- amorphous InGaZnO4 of low density (4.75 g/cm³), In atom (bonded to 5 O at 2.06 to 2.23 Å), defect-free, quenched sample 3: LAK on r2SCAN geometries (remark: such values missed their lab check, which had only other elements; a learned potential made the glass) ¹¹⁵In NMR quadrupolar coupling parameter C_Q -168 MHz